According to scalar-relativistic ωB97M-V, a pair of neutral B and Tl atoms in vacuum (lowest electronic state found, relative to the separate atoms) (remark: not checked against measurements; lacks spin-orbit coupling, which matters here) has an interaction energy (1.4 Å apart) of 8.843 eV, an interaction energy (1.5 Å apart) of 5.230 eV, an interaction energy (1.6 Å apart) of 2.805 eV, an interaction energy (1.8 Å apart) of 0.139 eV and an interaction energy (2 Å apart) of -0.931 eV.
According to r²SCAN with semicore states, an O atom (bonded to 3 In and 1 Ga at 1.87 to 2.20 Å) in amorphous InGaZnO4 (cooled at 270 K/ps) (defect-free, quenched sample 4) (remark: such values missed their lab check; a learned potential made the glass) has a quadrupole coupling C_Q of ¹⁷O of -1.64 MHz.